Computed values

PBE gives a neutral Cu vacancy in Cu3Sn (P63/mmc) (24-atom cell, Sn-rich) (remark: doubtful: it includes the strain energy of another functional's geometry) a formation energy E<sub>f</sub> of 0.26 eV.
PBEsol+D3(BJ) predicts that a neutral As vacancy (site 1 of 4) in As4 Ga5 In1 P2 (Pm) (24-atom cell, chemical potentials of the pure elements) has a formation energy E<sub>f</sub> of 2.64 eV.
PBEsol gives a neutral Ga vacancy in GaAl2P3 (C222) (24-atom cell, from the pure elements) a formation energy E<sub>f</sub> of 4.46 eV.
SevenNet-l3i5 (machine-learned potential) gives a neutral Ge vacancy (next to 2 Ge and 2 Si) in Ge3 Si2 Sn1 (Imm2) (30-atom cell, chemical potentials of the pure elements) a formation energy E<sub>f</sub> of 2.22 eV.
PBE gives a neutral Hf vacancy (14-fold site) in Cu1 Hf10 Sn7 (P-31m) (36-atom cell, chemical potentials of the pure elements) a formation energy E<sub>f</sub> of 2.00 eV.
PBEsol predicts that a neutral Cu vacancy (site 2 of 3) in Cd1 Cu3 S4 (P3m1) (32-atom cell, chemical potentials of the pure elements) has a formation energy E<sub>f</sub> of 2.00 eV.
PBE predicts that a neutral Al vacancy (site 1 of 3) in Al10 Cu1 Pt4 (I4/mmm) (30-atom cell, chemical potentials of the pure elements) has a formation energy E<sub>f</sub> of 2.33 eV.
r²SCAN+rVV10 predicts that a neutral S vacancy (site 1 of 4) in ordered Si<sub>0.25</sub>Ge<sub>0.75</sub>S<sub>2</sub> (C2) (24-atom cell, chemical potentials of the pure elements) (remark: doubtful: it includes the strain energy of another functional's geometry) has a formation energy E<sub>f</sub> of 1.89 eV.